Calculated properties

With rev-vdW-DF2 on r2SCAN+rVV10 geometries, we obtain for one tantalum atom on an unsupported 1T-SnS₂ monolayer with two sulfur vacancies, one on each side, at the closest possible distance (remark: the same calculation in r2SCAN+rVV10 missed its lab check) a transition-state energy of through-layer migration, adatom on the pristine layer as reference of 0.44 eV.